{"compound": "cubic Mo3Si", "space_group": "Pm-3n", "system": "boron interstitial defect, B incorporated from B2H6 with loss of H2, at its preferred site coordinated to 1 Si and 4 Mo", "method": "r²SCAN", "remark": "not checked against measurements", "E_sol (no ZPE) [eV]": 3.57, "zero-point-corrected energy of solution ΔE_sol [eV]": 3.24}
{"compound": "a C dangling bond (backed by three Si, a C adatom over a second-layer C) with added OH near the interface of SiO2 on the polar faces of 4H-SiC", "system": "0.4 Å into the amorphous SiO2 from interface 1, the Si face, (0001), of 4H-SiC against SiO2", "method": "HISS", "remark": "one site in one model; the site was built around H, so may be tight; a lower structure may be missing; its depth differs with its charge; not checked against measurements", "E_b (positive if bound) relative to an isolated OH radical at fixed charge 0 [eV]": 4.14, "binding energy (positive if bound) relative to a free OH radical (Fermi level at mid-gap of 4H-SiC) [eV]": 3.14, "binding energy (positive if bound) relative to a free OH radical (Fermi level at the CBM of 4H-SiC) [eV]": 4.14}
{"compound": "HCOOH adsorbed on C2H5-precovered Ru(10-15) with 5.9 C2H5 per nm²", "system": "1.35 nm² of surface per periodic cell", "method": "r2SCAN+rVV10//rev-vdW-DF2", "remark": "the same calculation in rev-vdW-DF2 missed its lab check on clean surfaces; the layer rearranges into a higher form than its reference, and a lower one may exist; an adsorbed state may be short-lived; the layer has a lower arrangement that the search missed; the search may have missed a lower arrangement of the layer", "adsorption energy difference from the bare surface (positive if weaker) [eV]": 0.91}
{"compound": "aqueous [Rh(C2H3N3)(H2O)5]³⁺", "system": "octahedral, singlet, ligand bound by 1 ring N, protonated at ring N; ligand, in any protonation state: 1,2,4-triazole", "method": "B3LYP-D4/C-PCM with 12 explicit outer waters", "mean rhodium–ring nitrogen bond length [Å]": 1.994, "mean rhodium–oxygen distance for inner-sphere water ligands [Å]": 2.057, "number of H-bonds donated to outer-shell waters": 11, "no. of H-bonds accepted from outer H₂O": 3}
{"compound": "wurtzite BeO with Zn on 25% of the cation sites", "system": "stress-free, one quasi-random Be36Zn12O48 cell", "method": "r2SCAN+rVV10", "remark": "not checked against measurements", "a-axis length [Å]": 2.825, "c-axis length [Å]": 4.573}
{"compound": "amorphous In-Ga mixed oxide with a molar In-to-Ga ratio of 2:1", "system": "O atom (bonded to 4 In; 3.99 Å from the defect) at interstitial H (charge -1; as H on metal; nearest metals In at 2.0 Å, In at 2.0 Å, Ga at 3.0 Å, Ga at 3.2 Å and In at 3.5 Å)", "method": "r²SCAN", "remark": "such values missed their lab check; a learned potential made the glass; usually not the lowest form at this charge; includes a lasting rearrangement of the glass", "C_Q(¹⁷O) [MHz]": 2.54, "EFG tensor asymmetry": 0.21}
{"compound": "calcium and silicon co-doped AlN, hexagonal BN-like polymorph with planarity enforced, 16.7% and 16.7% of cation sites respectively", "system": "epitaxially strained to the (0001) plane of the wurtzite phase at +1% biaxial strain, single Al32Ca8Si8N48 SQS", "method": "r2SCAN+rVV10", "remark": "not checked against measurements", "a-axis length [Å]": 3.212, "c-axis length [Å]": 4.606}
{"compound": "bare cubic TaN(100), distorted", "system": "C atom (bonded to 3 H and N; one of 8 alike) of intact adsorbed Hf(NMe2)4, coverage 0.65 per nm²", "method": "r2SCAN+rVV10", "remark": "the thin slab distorts; the surface is metastable, as it has a lower form", "minimum bond distance r_min(C–H) [Å]": 1.09, "longest C–H bond length [Å]": 1.10, "interatomic distance between bonded C and N atoms [Å]": 1.44, "z − z(top heavy atom of the adsorbate-free surface) [Å]": 4.9}
{"compound": "GaSb (F-43m) with a substitutional selenium concentration of 1.1×10²¹ cm⁻³ (6.25% of the antimony sublattice)", "system": "ordered neutral dopants, r2SCAN+rVV10 lattice parameters of the pristine host, spin-orbit coupling neglected", "method": "TASK on r2SCAN geometries", "remark": "not checked against measurements", "ΔE_C on doping, lowest sublevel of the split edge [eV]": -0.391, "unfolded spectral weight of the lowest component of the split conduction band minimum [%]": 86, "doping-induced energy shift of the second level from the bottom of the split CB edge manifold [eV]": 0.951, "Bloch spectral weight of the next-to-lowest level of the split CB edge [%]": 10}
{"compound": "amorphous In-Ga mixed oxide with a molar In-to-Ga ratio of 1:2", "system": "O atom (bonded to 3 In and 1 Ga; 3.69 Å from the defect) at interstitial H (charge -1; as H on metal; nearest metals In at 1.7 Å, In at 2.3 Å, Ga at 3.0 Å, In at 3.1 Å and Ga at 3.1 Å)", "method": "HSE06 on r2SCAN geometries", "remark": "such values missed their lab check; a learned potential made the glass; usually not the lowest form at this charge", "C_Q(¹⁷O) [MHz]": -2.60}
{"compound": "rock-salt MgO:Hf with 1 Hf_Mg and 1 Mg vacancy in 16 formula units", "system": "most favorable arrangement found, cell and ions relaxed, space group I4/mmm, referred to pseudo-cubic axes a ≤ b ≤ c", "method": "r2SCAN+rVV10", "remark": "not checked against measurements", "unit-cell dimension a [Å]": 4.212, "length of lattice vector b [Å]": 4.212, "cell length c [Å]": 4.250, "volume per formula unit [Å^3]": 18.85}
{"compound": "(CH3)3CNH2* → CH3C(CH2)(CH3)NH2* + H* on Ir(111) precovered with 2.9 CH2CHCH2/nm²", "system": "1.03 nm² of surface per periodic cell", "method": "r2SCAN+rVV10//rev-vdW-DF2", "remark": "the same calculation in rev-vdW-DF2 missed its lab check on clean surfaces' barriers", "activation energy from the adsorbed reactant [eV]": 0.66, "difference in gas-referenced transition-state energy between the covered and clean surfaces (covered − clean) [eV]": 0.61}